r²SCAN predicts that Hf2Au3Li [P4mm] has a calculated density of 14.72 g/cm³, a mean NN distance of 2.808 Å, a unit cell dimension a of 3.522 Å, a cell parameter along the c axis of 8.687 Å and an average of the 10 shortest interatomic distances from the Li site of 2.855 Å.
r2SCAN+D3(BJ) gives Pt3Se5Te [R3, #146] a calculated density of 9.482 g/cm³, a mean NN distance of 2.533 Å, a unit cell dimension a of 6.556 Å, a cell parameter along the c axis of 15.63 Å, a Se–neighbour distance averaged over the 3 closest atoms of 2.528 Å and a Te–neighbour distance averaged over the 3 closest atoms of 2.638 Å.